DFT results

amorphous InGaZnO4 with 6.9 OH per nm², surface O atom (bonded to H and Ga, and to W of the adsorbate; donating an H bond to O; 1.4 Å below the adsorbate-free surface's top heavy atom) beside the adsorbed product of the step O-H* + WF6 → O-WF5* + HF, coverage 0.86 per nm²
functional: r²SCAN on r²SCAN+rVV10 geometries
remark: one small patch, and a learned potential made the glass; the surface is metastable, as it has a lower form; the product may have lower forms
Bader charge of O (ground state): -1.27 e
Bader charge of O (with the core hole, counting its charge): -0.83 e

gas-phase ion-pair formation e⁻ + InH2(iPr) → InH2⁻ + iPr⁺ + e⁻
functional: ωB97M-V//ωB97X-D3(BJ)
remark: not checked against measurements
thermochemical threshold energy at 0 K: 8.18 eV

half-Heusler SnAuMg, grain-boundary-free, perfectly rough surfaces (p = 0), orientationally averaged
functional: r²SCAN + a Boltzmann size-effect model
remark: not checked against measurements; its bulk resistivity comes from a calculation that missed its lab check
square-wire resistivity at 295 K (5 nm wide): 30.6 μΩ cm
square-wire resistivity at 295 K (10 nm wide): 19.0 μΩ cm
square-wire resistivity at 295 K (20 nm wide): 13.0 μΩ cm
square-wire resistivity at 295 K (50 nm wide): 9.46 μΩ cm

gaseous IrBr⁺, cation of: iridium monobromide
functional: ωB97M-V//ωB97X-D3(BJ)
ground-state spin multiplicity: 4

reaction OsO₂F(g) + e⁻ → OsOF(g) + O⁻(g)
functional: PBE0-D3(BJ)//ωB97X-D3(BJ)
remark: not checked against measurements
thermochemical threshold energy at 0 K: 4.69 eV

Cl substituting for Al at the Σ7 (321)[1̄11] symmetric tilt grain boundary in CsCl-type RuAl, 1.00 nm² per solute atom
functional: RPBE
remark: not checked against measurements
Rice-Wang change in the work of separation per solute atom (negative if embrittling) (solute left where the cleavage finds it): -3.36 eV

*CH₃C(CH₂)N → *CH₂C(CH₂)N + *H on TaSi₂(101̄2) (Si-terminated)
functional: r²SCAN+rVV10//rev-vdW-DF2
remark: the same calculation in rev-vdW-DF2 missed its lab check; the surface itself rearranges
activation barrier from the adsorbed reactant: 1.43 eV

amorphous In-Ga-Zn-O (In:Ga:Zn = 1:3:2), O atom (bonded to 1 In, 1 Ga and 2 Zn; 3.44 Å from the defect) at an O vacancy (charge 0; the missing O was bonded to 2 Ga and 1 Zn; nearest metals Ga at 1.6 Å, Ga at 1.7 Å, Zn at 1.8 Å, Ga at 3.7 Å and Zn at 3.9 Å)
functional: HSE06 on r²SCAN geometries
remark: such values missed their lab check; a learned potential made the glass
quadrupole coupling C_Q of ¹⁷O: -1.79 MHz

4H-SiC (space group P63mc), As on Si's site next to interstitial N, 4H polytype, charge 0, on the Si site with 4 C at 1.89 to 1.90 Å, atom: C with 1 N at 1.42 Å, 2 Si at 1.85 to 1.86 Å and 1 As at 1.88 Å, 1.4 Å from the defect
functional: r2SCAN
Bader charge of C (ground state): -1.18 e
change in the Bader charge of C (from the perfect crystal): 1.55 e

surface reaction Ru(TMM)(CO)₂(ads) → Ru(CO)₂(ads) + TMM(ads) on Ru(0001), tmm: trimethylenemethane
functional: rev-vdW-DF2
remark: this method missed its lab check; the saddle has no imaginary mode on a rigid slab
activation barrier from the adsorbed reactant: 0.55 eV

alpha-quartz SiO2 (space group P3221), vanadium (V, which isn't a vacancy) on Si's site, charge -1, spin 1, about C2 symmetry, nucleus: Si with 4 O at 1.58 to 1.63 Å, 3.16 Å from the atom with the most spin, mean of 2 alike, the higher in isotropic coupling's size of 2 such
functional: HSE06
net spin on the atom (in its Voronoi cell): 0.005 electrons
net s spin on the atom (in its PAW sphere): 0.001 electrons
net p spin on the atom (in its PAW sphere): 0.002 electrons
net d spin on the atom (in its PAW sphere): 0.001 electrons

gaseous PCl4
functional: PBE0-D3(BJ)
dipole moment: 0.68 D
HOMO energy: -6.89 eV
computed HOMO-LUMO gap: 2.85 eV
zero-point energy: 15.8 kJ/mol
standard entropy at 298 K: 362 J/(mol K)
harmonic wavenumber of the strongest infrared band: 399 cm-1

rutile TiO2 with 2 Ga for Ti and 1 O vacancy in 8 formula units, lowest arrangement found, (101) film clamped to the lattice of IrO2, space group P1, the ideal rutile cell's axes, single domain at 0 K and fixed strain
functional: r²SCAN+rVV10 with PBEsol's Born charges and ε∞
remark: this method missed its lab check; for one orientation of the dopants; undoped rutile TiO2 comes out much too soft
lowest principal static permittivity: 50.0
middle principal static permittivity: 73.5
highest principal static permittivity: 107

amorphous In-Ga-Zn-O (In:Ga:Zn = 2:1:1), O atom (bonded to 2 In and 1 Ga at 1.81 to 2.22 Å), defect-free quenched configuration #4
functional: r2SCAN
remark: such values missed their lab check; a learned potential made the glass
quadrupole coupling C_Q of ¹⁷O: 4.78 MHz
field-gradient asymmetry η: 0.39

reaction MoO2Cl2* + SiCl3* → MoO2Cl* + SiCl4* on Mo/Si-terminated tetragonal MoSi2(110)
functional: optB88-vdW//rev-vdW-DF2
remark: the same calculation in rev-vdW-DF2 missed its lab check
activation barrier from the separately adsorbed reactants: 0.73 eV

the gas-phase reaction V(NMe2)4 → V(NMe2)3 + NMe2
functional: a collision-limit estimate on PBE0-D3(BJ)
remark: not checked against measurements
log10 of an upper bound on the high-pressure rate constant in s⁻¹ (200 °C): -10.0
log10 of an upper bound on the high-pressure rate constant in s⁻¹ (300 °C): -4.7
log10 of an upper bound on the high-pressure rate constant in s⁻¹ (400 °C): -0.9

organosilicate glass (SiCOH) with 25% of the bridging O atoms replaced by CH₂ (Si₃₂C₁₆O₄₈H₃₂ supercell), reaction Si-C + HF → Si-F + H-C of one molecule with one Si-C bond, attack on Si bonded to 2 O and 2 C, cleaving one 1.86 Å bond to C that carries 2 H and 2 Si, at 105°, 106° and 126° to that bond, site chosen for low TS energy
functional: transition-state theory on r²SCAN+rVV10
remark: not checked against measurements; the glass is a bond-switching model; no tunnelling or back reaction
log10 of the prefactor in s⁻¹ (including the zero-point term, 25 °C): 13.6
log10 of the rate constant in s⁻¹ (once the molecule is beside the bond, 400 °C): 1.0
log10 of the rate per bond in s⁻¹ (in equilibrium with the gas at 1 bar, 400 °C): -3.1
log10 of the prefactor in s⁻¹ (including the zero-point term, 400 °C): 12.9
log10 of the rate constant in s⁻¹ (once the molecule is beside the bond, 900 °C): 5.9
log10 of the rate per bond in s⁻¹ (in equilibrium with the gas at 1 bar, 900 °C): 0.6

2×1-reconstructed Si(100) with OH and H sharing each dimer and no alternation of the OH side along the row, reaction O-H* + SiH2(NEt2)2 → O-SiH2(NEt2)* + HNEt2 (first ligand exchange), periodic surface cell, 1.18 nm²
functional: rev-vdW-DF2//r²SCAN+rVV10
remark: r2SCAN+rVV10 missed its lab check on barriers; crowded by its periodic images
activation barrier (from the adsorbed state): 0.26 eV
transition-state energy (relative to the separated reactants): -0.55 eV
reverse barrier (from the adsorbed products): 0.73 eV

monoclinic ZrO₂ (space group #14), calcium replacing zirconium, net spin moment: 1 μB for charge -1, 0 μB for charge -2
functional: r2SCAN
remark: one charge is never the lowest (negative U)
mass-weighted displacement ΔQ between the charge states (-1/-2): 1.92 amu^½ Å
largest displacement of an atom between the charge states (-1/-2): 0.14 Å

adsorbate-free α-Al₂O₃(0001), etch step (*Br)2(*O)3AlBr → the surface without it + AlBr3(g) (AlBr3 leaving; once the site has reacted with 3 HBr), supercell cross-section 1.37 nm²
functional: rev-vdW-DF2//r²SCAN+rVV10
remark: not checked against measurements; the products lie above the transition state; the saddle covers only part of the step
activation barrier: 2.26 eV

gas-phase dissociative electron attachment e⁻ + CoMe2 → CoMe + CH3⁻
functional: PBE0-D3(BJ)//ωB97X-D3(BJ)
remark: not checked against measurements
thermochemical threshold energy at 0 K: 2.19 eV

a-HfO₂ on a-Al₂O₃, O atom (bonded to 3 Hf at 2.04 to 2.36 Å; 4.7 Å from the defect's centre; 3.3 Å into the amorphous HfO2 from the interface) at an O vacancy (charge 0; 4.1 Å into the amorphous HfO2 from the interface) in a stack
functional: HSE06 ΔSCF
remark: atoms' shifts narrowly missed their lab check; one small model of the interface
core-level O 1s binding-energy shift (relative to the same atom without the defect): -0.06 eV

monoclinic HfO2 (space group P21/c), Mg on Hf's site, net spin 1 μB at charge -1 and 0 μB at charge -2
functional: HSE06
remark: one charge is never the lowest (negative U)
mass-weighted displacement ΔQ between the charge states (-1/-2): 3.12 amu^½ Å
largest displacement of an atom between the charge states (-1/-2): 0.17 Å

reaction of TiCl₄ with SiH₂Cl₂ to form Ti(SiHCl₂)Cl₃ and HCl in the gas phase
functional: transition-state theory with Eckart tunneling on PW6B95-D3(BJ)//ωB97X-D3(BJ)
remark: not checked against measurements
log10 of the rate constant in cm³ molecule⁻¹ s⁻¹ (100 °C, high-pressure limit): -40.1
log10 of the rate constant in cm³ molecule⁻¹ s⁻¹ (200 °C, high-pressure limit): -34.6
log10 of the rate constant in cm³ molecule⁻¹ s⁻¹ (300 °C, high-pressure limit): -31.0
log10 of the rate constant in cm³ molecule⁻¹ s⁻¹ (400 °C, high-pressure limit): -28.4

gaseous Cu(CNMe)⁺, singlet, cation of: (methyl isocyanide)copper
functional: ωB97X-D3(BJ)
Hirshfeld charge on the Cu atom: 0.69 e
Hirshfeld charge on the methyl isocyanide ligand: 0.31 e

bare Cu(100), ordered monolayer of the thiol C8H18S (R-SH → RS* + ½ H2, R = octyl)
functional: rev-vdW-DF2
remark: this kind of calculation missed its lab check; without the metal adatoms that real thiolates bind
packing density with the lowest energy per molecule (out of 3.94, 4.51 and 5.26): 3.94 molecules/nm²

o-Hf₀.₅Zr₀.₅O₂ (Pca2₁, polar), (101) film, 0% biaxial strain, Hf₁₆Zr₁₆O₆₄ SQS cell, single domain, axis 1 = long axis, axis 3 ∥ P (fluorite reference)
functional: PBEsol
remark: not checked against measurements
piezoelectric constant e33: -1.44 C/m²
piezoelectric constant e31: -1.53 C/m²
piezoelectric constant e32: -1.58 C/m²
piezoelectric constant e15: -0.24 C/m²
piezoelectric constant e24: 0.73 C/m²

ZnTe (space group F-43m), Ni on Zn's site
functional: G₀W₀@r²SCAN + r²SCAN+rVV10 relaxation energies
remark: spin-orbit coupling matters here, and is left out; less sure for a partly filled d or f shell; a charge may not be stable; not converged with the cell's size; not checked against measurements
transition level above valence band (-1/-2): 2.56 eV

adsorbate-free (111) surface of CoSi₂ with Si/Co/Si as its top three atomic layers, Co atom (in C4CoO4; bonded to 4 C, and to Si of the surface; Co-C 1.76 to 1.83 Å, Co-surface Si 2.46 Å) of reacted Co2(CO)8 (split into 2 × C4CoO4 (on Co and Si)), areal coverage of 0.91 per square nanometer
functional: r²SCAN ΔSCF on r²SCAN+rVV10 geometries
remark: its lab check passed, but had no case like this; other products may be lower; less sure for a transition metal in a compound
core-level Co 2p3/2 binding-energy shift (relative to the substrate's own line): 1.69 eV
initial-state part of the Co 2p3/2 shift (relative to the substrate's own line): 1.69 eV
final-state (screening) part of the Co 2p3/2 shift (relative to the substrate's own line): 0.00 eV

YAl3N4 (space group Cm), Ta on Y's site, an ordered alloy
functional: r2SCAN
remark: this charge state isn't settled
distance from the Ta atom to its nearest neighbour, N (charge +2): 1.90 Å
displacement of the Ta atom from the lattice site (charge +2): 0.02 Å
distance from the Ta atom to its nearest neighbour, N (charge +1): 1.96 Å
displacement of the Ta atom from the lattice site (charge +1): 0.16 Å
distance from the Ta atom to its nearest neighbour, N (charge 0): 1.94 Å
displacement of the Ta atom from the lattice site (charge 0): 0.28 Å

monoclinic Pd₅B₂ (space group #15)
functional: rev-vdW-DF2
remark: not checked against measurements; counts from a falsely ferromagnetic state of an element
harmonic enthalpy of formation at 298 K: -0.268 eV/atom

monoclinic HfO₂, space group P21/c, with Al on 6.25% and Ta on 6.25% of cation sites, unstressed, disorder represented by a single Hf₂₈Al₂Ta₂O₆₄ quasirandom cell
functional: HSE06 on r²SCAN+rVV10 geometries
remark: not checked against measurements
energy relative to the polar Pca21 phase: -70.9 meV per formula unit